HSE06 hybrid DFT run on diamond cubic silicon, tin-copper pair (Sn_Si–Cuᵢ), charge 0, spin 1/2, about C2v symmetry, nucleus: Si with 3 Si at 2.34 to 2.37 Å, 1 Cu at 2.44 Å and 1 Sn at 2.59 Å, 2.44 Å from the atom with the most spin, mean of 2 alike (remark: probably depends on the cell's size) finished: net spin on the atom (in its Voronoi cell) = 0.013 electrons, net s spin on the atom (in its PAW sphere) = 0.003 electrons, net p spin on the atom (in its PAW sphere) = -0.001 electrons, net d spin on the atom (in its PAW sphere) = 0.003 electrons
RPBE on r2SCAN+rVV10 geometries run on ferroelectric o-phase (Pca21) HfO₂ (111) layer between two grounded Ru (0001) contacts, 6 cation planes thick, hcp Ru strained to fit the film, abrupt single-domain model, polarization counted from cubic fluorite, with 1/2 O removed and 1/2 F added for each outermost cation at its top interface, polarized toward the top interface (remark: the same calculation in HSE06 missed its lab check) finished: electron barrier (interface that the polarization points away from) = 1.92 eV, electron barrier (interface that the polarization points toward) = 2.04 eV, hole barrier (interface that the polarization points away from) = 2.60 eV, hole barrier (interface that the polarization points toward) = 2.48 eV